DFT results

r2SCAN run on ordered Zr0.5Ti0.5Co [Cmcm, #63] finished: cell volume per atom = 15.0 Å^3/atom
r2SCAN run on MgRuTeO6 [P4_2nm, #102] finished: net magnetic moment μ = 0.00 μB/atom